Simulation summary

Calculations on R3m InGaZnO4 with Si substituted for 4% of the Ga atoms (4.9×10²⁰ cm⁻³) (non-SOC calculation, crystal with distinct Ga and Zn layers, ordered array of charge-neutral dopants, undoped lattice constants from r2SCAN) with LAK on r2SCAN geometries (remark: not checked against measurements) yield a calculated band gap of the pristine host of 1.980 eV.
With TASK on r2SCAN geometries, we obtain for F-43m BP with [S_P] = 1.3×10²¹ cm⁻³ (3.12% of P sites) (periodic dopants in charge state q = 0, undoped lattice parameters from r2SCAN, w/o SOC) (remark: not checked against measurements) a calculated band gap of the pristine host of 1.479 eV.
Calculations on cubic SrTiO3 (Pm-3m) with Hf on 6.25% of the Ti sites (1.0×10²¹ cm⁻³) (periodic array of neutral dopants, at the undoped r2SCAN lattice, no spin-orbit coupling) with HSE06 on r2SCAN geometries (remark: not checked against measurements) yield a calculated band gap of the pristine host of 3.306 eV.
Calculations on α-Ga2O3 (R-3c) with Sb on 6.25% of the Ga sites (2.6×10²¹ cm⁻³) (periodic array of neutral dopants, at the undoped r2SCAN lattice, no spin-orbit coupling) with HSE06 on r2SCAN geometries (remark: not checked against measurements) yield a calculated band gap of the pristine host of 4.616 eV and a calculated eigenvalue gap between occupied and empty bands of the doped system on the k-mesh used of 2.373 eV.
With LAK on r2SCAN geometries, we obtain for F-43m BP with [Ge_P] = 2.7×10²¹ cm⁻³ (6.25% of P sites) (periodic dopants in charge state q = 0, undoped lattice parameters from r2SCAN, w/o SOC) (remark: not checked against measurements) a calculated band gap of the pristine host of 1.768 eV.